Simulation summary

Crystal & Space group & System & Functional & Remark & Result & observed \\
\hline
In2AuCu2 & P3m1 & (10-10) plane strained biaxially by -1% & PBEsol & - & electronic DOS in a window of about ±0.2 eV centered on the Fermi energy 0.258 states/eV per atom; elastic strain energy 1.495 meV/atom; half-trace of the in-plane stress tensor (compression negative) -1.478 GPa & - \\
NiAs-type CrAs & - & - & PBE & - & electronic DOS in a window of about ±0.2 eV centered on the Fermi energy 0.582 states/eV per atom; average Fermi velocity 3.861 10⁵ m/s; electron spin polarization in an energy window around EF 22.90 %; highest spin moment of any atom 2.261 μ_B & CrAs (phase not stated): ordered moment 1.7 μB (for Cr, helimagnetic, ambient pressure, neutron diffraction) \\
Nb3Zr3C4 & P-3m1 & under 5 GPa pressure & PBEsol & - & electronic DOS in a window of about ±0.2 eV centered on the Fermi energy 0.457 states/eV per atom & - \\
FeSb2 & I4/mcm & - & rVV10 & not the ground state & electronic DOS in a window of about ±0.2 eV centered on the Fermi energy 0.831 states/eV per atom; electron spin polarization in an energy window around EF -41.51 %; highest spin moment of any atom 2.373 μ_B & - \\
PdAs2O6 & P-31m & - & PBEsol & - & electronic DOS in a window of about ±0.2 eV centered on the Fermi energy 0.437 states/eV per atom & - \\
ZrAl & P4/mmm & -0.8% uniaxial strain along [001] & revTPSS & - & electronic DOS in a window of about ±0.2 eV centered on the Fermi energy 0.743 states/eV per atom; average Fermi velocity 4.891 10⁵ m/s; elastic strain energy 0.370 meV/atom; σ (uniaxial, tension positive) -0.907 GPa & - \\
Cd3Y2In3 & P-6m2 & - & r2SCAN & - & electronic DOS in a window of about ±0.2 eV centered on the Fermi energy 0.505 states/eV per atom & - \\
Bi2In2Pd3Co3 & Pmm2 & - & r2SCAN & - & electronic DOS in a window of about ±0.2 eV centered on the Fermi energy 0.565 states/eV per atom; electron spin polarization in an energy window around EF -16.64 %; highest spin moment of any atom 1.738 μ_B & - \\
Rh3DyC & Pm-3m & - & PBE & - & electronic DOS in a window of about ±0.2 eV centered on the Fermi energy 3.269 states/eV per atom; electron spin polarization in an energy window around EF -94.82 %; highest spin moment of any atom 4.830 μ_B & - \\
AlIn3N3As & P3m1 & - & PBE & - & electronic DOS in a window of about ±0.2 eV centered on the Fermi energy 0.153 states/eV per atom & - \\
LiRuIn2 & Fm-3m & - & r2SCAN & - & electronic DOS in a window of about ±0.2 eV centered on the Fermi energy 0.493 states/eV per atom; average Fermi velocity 6.566 10⁵ m/s & - \\
AuAgMg2 & Fm-3m & - & PBE & - & electronic DOS in a window of about ±0.2 eV centered on the Fermi energy 0.279 states/eV per atom; average Fermi velocity 12.47 10⁵ m/s; intraband plasma frequency ωp (isotropic average) 8.073 eV; mean ρ0 × λ over crystal directions 9.776 10⁻¹⁶ Ω m² & - \\
PbSi4C4Sn & Imm2 & - & r²SCAN+rVV10 & - & electronic DOS in a window of about ±0.2 eV centered on the Fermi energy 0.156 states/eV per atom & - \\
Ru2LaP2 & I4/mmm & (110) plane strained biaxially by -2.4% & WC & - & electronic DOS in a window of about ±0.2 eV centered on the Fermi energy 0.507 states/eV per atom; elastic strain energy 18.09 meV/atom; half-trace of the in-plane stress tensor (compression negative) -6.979 GPa & - \\
Pt3TiSi4 & Pm & - & AM05 & - & electronic DOS in a window of about ±0.2 eV centered on the Fermi energy 0.562 states/eV per atom & - \\
AlZn & Fd-3m & - & SCAN & - & electronic DOS in a window of about ±0.2 eV centered on the Fermi energy 0.340 states/eV per atom; average Fermi velocity 13.75 10⁵ m/s & - \\